Calculated properties

According to HISS+SOC, monoclinic Ge₂NiPt (P2₁/m, No. 11) (in the CoNiGe₂ lattice) has a density of states within about 0.2 eV of the Fermi energy of 0.172 states/eV per atom. According to HSE06, hexagonal B₂Co₃Y (P6/mmm, No. 191) has a density of states within about 0.2 eV of the Fermi energy of 0.302 states/eV per atom. At the MS-PBEl level, monoclinic Pt₅Yb (Cm, No. 8) (ε_biax = +2% in the (001) plane) shows a density of states within about 0.2 eV of the Fermi energy of 0.866 states/eV per atom. At the LDA level, tetragonal IrPb₄Rh (P4/mmm, No. 123) shows a density of states within about 0.2 eV of the Fermi energy of 0.466 states/eV per atom.